optPBE-vdW run on Nb2NiSe6 (C2/m) (remark: doubtful: it includes the strain energy of another functional's geometry) finished: ΔHf = -0.67 eV per atom
r2SCAN meta-GGA run on Pd4Ni2Co6Fe3 (P1) (remark: doubtful: it includes the strain energy of another functional's geometry) finished: ΔHf = 0.07 eV per atom
GGA-PBEsol run on Au3Ir4Fe2 (C2/m) finished: ΔHf = 0.26 eV per atom
r2SCAN meta-GGA run on In5Pd4Mn (P4/mmm) (remark: doubtful: it includes the strain energy of another functional's geometry) finished: ΔHf = -0.44 eV per atom